Calculated properties

According to DD-PBE0 on HSE06 geometries, Te_Si in diamond cubic Si (charge +1, spin 1/2, about Td symmetry, nucleus: Si with 4 Si at 2.35 to 2.36 Å, 5.76 Å from the atom with the most spin, mean of 12 alike) (remark: probably depends on the cell's size; sensitive to the k-mesh; the isotropic part lacks core polarization) has an isotropic ²⁹Si hyperfine coupling a of -16.2 MHz and an axial ²⁹Si hyperfine coupling b (A∥ = a + 2b) of -0.27 MHz.